First-principles data

We ran r2SCAN on the (11-20) face of ZnInAsSe (space group R3m, #160) (12.5 Å film) and found that its theoretical band gap is 1.4 eV. When a (10-10) film of MgRh2 (about 13 Å thick) is calculated with r2SCAN, the theoretical band gap is 0.0 eV. We ran r2SCAN on La3AuAl3Si2 (space group P-62m) and found that its theoretical band gap is 0.0 eV. We ran PBEsol on Sc4SbS2 (space group Cmcm, #63) and found that its theoretical band gap is 0.0 eV.